Q: What does r²SCAN+D3(BJ) give for triclinic In5GaSe3S3 in P1?
A: The a-axis length is 3.886 Å, the lattice constant b is 8.562 Å and the c-axis length is 10.33 Å.

Q: What does r²SCAN+rVV10 give for a neutral Sc-site vacancy (VSc) in tetragonal Sc4TiAs5 in I4/m (40-atom cell, from the pure elements)?
A: The defect formation enthalpy ΔHf is 4.52 eV.

Q: What does HSE06 give for tetragonal Mg8Bi in I4/mmm?
A: The density of states within about 0.2 eV of the Fermi energy is 0.353 states/eV per atom.

Q: What does PBEsol give for a (010)-oriented surface of monoclinic NiWO4 in P2_1/c (4.7 Å film)?
A: The surface energy γ is 0.64 J/m2.

Task: estimate the MACE-MPA-0 (machine-learned potential) result for Ga substituting for Au (site 4 of 5) in Mg3Au12In in P4/mmm (1 in 24).
Answer: substitutional energy 0.05 eV

Q: What does optPBE-vdW give for the (100) surface of Hf2IrSi2 in P4/mbm (12.4 Å film)?
A: The density of states within about 0.2 eV of the Fermi energy is 0.352 states/eV per atom.

Q: What does PBEsol give for the (100) surface of Nb8In in I4/mmm (9.8 Å film)?
A: The density of states within about 0.2 eV of the Fermi energy is 1.197 states/eV per atom.

Task: estimate the MS1 result for triclinic GaAlSTeSe in P1.
Answer: harmonic mean of the directional hole effective masses 0.548 mₑ

Task: estimate the vdW-DF-cx result for the (100) surface of CsTaSBr4 in C2 (16.9 Å film).
Answer: ionization potential 6.53 eV

Task: estimate the LAK result for a (110)-oriented surface of orthorhombic MgLa2O4 in Cmce (12.5 Å film).
Answer: calculated lowest direct bandgap 3.587 eV

Task: estimate the r²SCAN result for a neutral Te-site vacancy (VTe) (site 3 of 3) in rhombohedral Cd7S3SeTe3 in R3m (42-atom cell, from the pure elements).
Answer: defect formation enthalpy ΔHf 2.37 eV

Task: estimate the r²SCAN result for a (10-10)-oriented surface of hexagonal CmCl3 in P6_3/m (6.4 Å film).
Answer: total magnetic moment per atom 1.75 μB/atom

Q: What does MS-PBEl give for FeRh2S4 in I41/amd?
A: The density of states within about 0.4 eV of the Fermi energy is 0.596 states/eV per atom.

Task: estimate the r²SCAN+SOC result for a (001)-oriented surface of monoclinic Ba4AgGe in C2/c (9.2 Å film) (remark: doubtful: it includes the strain energy of another functional's geometry).
Answer: surface energy γ 0.45 J/m2

Task: estimate the PBEsol result for the neutral H interstitial (H(i)) in rhombohedral Ag2SnGeBr6 in R3 (40-atom cell, from the pure elements).
Answer: defect formation enthalpy ΔHf 1.24 eV

Task: estimate the r²SCAN result for W substituting for Ti (site 2 of 2) in Ti3NbGe8 in C222 (1 in 6).
Answer: substitutional energy 1.96 eV

Task: estimate the r²SCAN-L result for a (10-10)-oriented surface of trigonal Ta10Ge7 in P-31m (13.4 Å film) (remark: doubtful: it includes the strain energy of another functional's geometry).
Answer: surface energy γ 1.73 J/m2

Task: estimate the rVV10 result for a 2D form of monoclinic Hf2ZrS4Se2 in C2 (2 layers) (remark: doubtful).
Answer: average electron effective mass 0.45 mₑ

Q: What does r²SCAN+rVV10 give for a (101)-oriented surface of tetragonal IrPtSn4 in P4/mmm (7.4 Å film)?
A: The electron work function is 4.29 eV.

Q: What does r²SCAN give for a neutral Zn vacancy in ScZnGaO4 in R3m (28-atom cell)?
A: The net magnetic moment of the simulation cell (spin only) is 2 μB and the max. atomic spin moment ms is 0.488 μB.

Q: What does r²SCAN give for Zn substituting for Pd (next to 2 Co and 10 Pd) in CoPd7 in Fm-3m (1 in 28)?
A: The a-axis length is 7.757 Å, the average distance from the dopant site to its 12 nearest neighbors is 2.721 Å and the per-atom volume change ΔV/V0 is -0.398 %.

Q: What does r²SCAN give for a (100)-oriented surface of tetragonal KBH4 (11.6 Å film)?
A: The ionization potential is 6.74 eV.

Task: estimate the r²SCAN result for Pb5MgTeSe3S2 in I4mm (remark: doubtful: the cell and its end members may not have kept one structure).
Answer: energy of mixing ΔE_mix (reference states: Pb5MgSe3S3 and Pb5MgTe3Se3, both in space group P4/mmm) 10.55 meV per atom

Task: estimate the r²SCAN-L result for tetragonal BaPd2GeAs in I4/mmm.
Answer: density of states within about 0.4 eV of the Fermi energy 0.446 states/eV per atom

Q: What does r²SCAN give for a neutral Pd-site vacancy (VPd) (next to 2 Fe and 10 Pd) in tetragonal FePd7 in I4/mmm (32-atom cell)?
A: The density of states within about 0.4 eV of the Fermi energy is 0.877 states/eV per atom, the spin polarization ratio near the Fermi energy is -30.27 %, the net magnetic moment of the simulation cell (spin only) is 22.9 μB and the max. atomic spin moment ms is 3.614 μB.

Q: What does LDA give for Te at the Se position (TeSe) (site 1 of 3) in rhombohedral La8As3Se5 in R-3m (1 in 10) (remark: doubtful: it includes the strain energy of another functional's geometry)?
A: The substitutional energy is 1.02 eV.

Task: estimate the PBEsol result for B substituting for C (site 2 of 2) in Si8C7Ge in F-43m (1 in 28).
Answer: substitutional energy 0.70 eV

Task: estimate the r²SCAN result for the (100) surface of CePdAl3 in I4mm (8.5 Å film).
Answer: mean nearest-neighbour distance 2.609 Å, film thickness measured between the outermost atomic centers 6.709 Å and shortest interatomic contact 2.404 Å

Task: estimate the PBEsol result for S at the Br position (SBr) (next to 2 Th) in a sheet of SrThBr6 (1 in 24) (remark: doubtful).
Answer: ionization potential 6.59 eV

Q: What does HSE06 give for Ag substituting for Cd (site 4 of 6) in Cd6STe5 in P3m1 (1 in 18) (remark: doubtful)?
A: The calculated max. energy gap near EF is 0.944 eV, the net magnetic moment of the simulation cell (spin only) is 0.000 μB and the max. atomic spin moment ms is 0.000 μB.

Q: What does PBEsol give for monoclinic Rb4K2AsP in C2/m?
A: The density of states within about 0.4 eV of the Fermi energy is 0.754 states/eV per atom and the energy of mixing ΔE_mix (reference states: Rb2KAs and Rb2KP, both in space group P63/mmc) is 0.724 meV per atom.

Q: What does vdW-DF-C09 give for a (110)-oriented surface of cubic Ba2PoMnO6 in Fm-3m (11.6 Å film) (remark: not the ground state)?
A: The ionization potential is 3.68 eV.